First-principles data

At the HSE level, the (10-10) facet of Ti5Ta intermetallic (P-62m, No. 189) (t_film = 8.7 Å) (remark: doubtful: it includes the strain energy of another functional's geometry) shows a surface energy of 2.2 J/m².
According to r²SCAN+SOC, the (001) facet of zirconium platinum germanide (ZrPtGe) (Pnma, No. 62) (t_film = 7.7 Å) has a surface energy of 2.1 J/m².
At the HSE level, the (010) facet of MoRuNi intermetallic (P21/m, No. 11) (t_film = 10.6 Å) (remark: doubtful: it includes the strain energy of another functional's geometry) shows a surface energy of 2.7 J/m².
According to GGA-PBEsol, the (100) facet of potassium cadmium fluoride (KCd2F5) (Immm, No. 71) (t_film = 8.7 Å) has a surface energy of 0.5 J/m².
According to r²SCAN+SOC, the (110) facet of Ta4Mo5 intermetallic (I4/mmm, No. 139) (t_film = 20.3 Å) has a surface energy of 2.8 J/m².
At the GGA-PBEsol level, SrHfB2C2 (11-20) (P-3m1, No. 164) (t_film = 7.4 Å) shows a surface energy of 1.4 J/m².
At the PBEsol+D3(BJ) level, RbGeF2Cl (010) (P21/m, No. 11) (t_film = 18.0 Å) (remark: doubtful: it includes the strain energy of another functional's geometry) shows a surface energy of 0.2 J/m².
At the optB86b-vdW level, the (110) facet of MgRuNiGa intermetallic (F-43m, No. 216) (t_film = 10.5 Å) (remark: doubtful: it includes the strain energy of another functional's geometry) shows a surface energy of 1.8 J/m².
According to PET-OMAD-S (machine-learned potential), the (10-10) surface of Pt3SeTe5 (P31m) (18.1 Å film) has a surface energy of 1.0 J/m².
According to PET-OMat-S (machine-learned potential), PdNi3GeSi (11-20) (P3m1, No. 156) (t_film = 7.9 Å) has a surface energy of 1.4 J/m².
At the PET-OMat-S (machine-learned potential) level, RhAsS (001) (P213, No. 198) (t_film = 8.6 Å) shows a surface energy of 1.0 J/m².
According to HISS, the (110) facet of hafnium gallium nitride (Hf3GaN) (Cmcm, No. 63) (t_film = 6.4 Å) (remark: doubtful: it includes the strain energy of another functional's geometry) has a surface energy of 2.4 J/m².
At the GGA-PBEsol level, InGa4As4Sb (100) (Imm2, No. 44) (t_film = 4.1 Å) shows a surface energy of 0.5 J/m².
According to HSE, the (100) facet of titanium tin nitride (Ti3Sn2N5) (C2/m, No. 12) (t_film = 5.0 Å) (remark: doubtful: it includes the strain energy of another functional's geometry) has a surface energy of -0.1 J/m².
According to r²SCAN, the (10-10) facet of Ru2Rh intermetallic (P-3m1, No. 164) (t_film = 9.3 Å) has a surface energy of 2.9 J/m².
According to MACE-MPA-0 (machine-learned potential), Ca3CuN2O (110) (P4/mmm, No. 123) (t_film = 12.3 Å) has a surface energy of 0.6 J/m².
At the SCAN+rVV10 level, the (100) facet of rubidium potassium fluoride (Rb4KF5) (I4/m, No. 87) (t_film = 8.8 Å) (remark: doubtful: it includes the strain energy of another functional's geometry) shows a surface energy of 0.4 J/m².
At the MACE-MPA-0 (machine-learned potential) level, Mg2La3Pt2AuIn (010) (Amm2, No. 38) (t_film = 19.7 Å) shows a surface energy of 0.9 J/m².
According to r²SCAN+rVV10, Ga2Al2BAs5 (11-20) (R3m, No. 160) (t_film = 3.9 Å) has a surface energy of 0.6 J/m².
At the BLYP level, the (100) facet of RuRhNi2 intermetallic (I-4m2, No. 119) (t_film = 7.2 Å) (remark: doubtful: it includes the strain energy of another functional's geometry) shows a surface energy of 2.0 J/m².
According to PET-MAD-S 1.6 (machine-learned potential), the (001) facet of PdCuSn intermetallic (I4/mmm, No. 139) (t_film = 20.3 Å) has a surface energy of 0.8 J/m².
At the PET-OMat-S (machine-learned potential) level, the (010) surface of CaMg2S3 (Immm) (13.5 Å film) shows a surface energy of 0.3 J/m².
According to GGA-PBEsol, the (11-20) facet of barium iridium palladium oxide (BaIrPdO6) (P312, No. 149) (t_film = 5.2 Å) has a surface energy of 0.9 J/m².
According to r²SCAN, the (110) facet of Zr2Zn3 intermetallic (Fdd2, No. 43) (t_film = 7.7 Å) has a surface energy of 1.8 J/m².
At the PET-OMat-S (machine-learned potential) level, the (11-20) facet of TaNiCu intermetallic (P-6m2, No. 187) (t_film = 4.1 Å) shows a surface energy of 2.1 J/m².
At the LDA level, the (001) surface of MnGeO3 (C2/c) (7.7 Å film) (remark: not the ground state; doubtful: it includes the strain energy of another functional's geometry) shows a surface energy of 1.4 J/m².
At the vdW-DF-cx level, L12-ordered CrPt3 (311) (t_film = 4.7 Å) (remark: doubtful: it includes the strain energy of another functional's geometry) shows a surface energy of 2.7 J/m².
According to MS1, the (11-20) facet of BaSr2Cu intermetallic (R-3m, No. 166) (t_film = 4.3 Å) (remark: doubtful: it includes the strain energy of another functional's geometry) has a surface energy of 0.4 J/m².
At the HSE level, VTi3C3N (11-20) (R3m, No. 160) (t_film = 6.0 Å) (remark: doubtful: it includes the strain energy of another functional's geometry) shows a surface energy of 3.5 J/m².
According to r²SCAN+SOC, the (001) surface of Au5Ag6Ga (Immm) (17.9 Å film) (remark: doubtful: it includes the strain energy of another functional's geometry) has a surface energy of 1.0 J/m².
At the SOGGA level, BeZnGe2As4 (100) (I-4, No. 82) (t_film = 11.0 Å) (remark: doubtful: it includes the strain energy of another functional's geometry) shows a surface energy of 1.0 J/m².
According to r²SCAN+SOC, the (110) facet of LaScAgGa intermetallic (F-43m, No. 216) (t_film = 10.1 Å) has a surface energy of 1.0 J/m².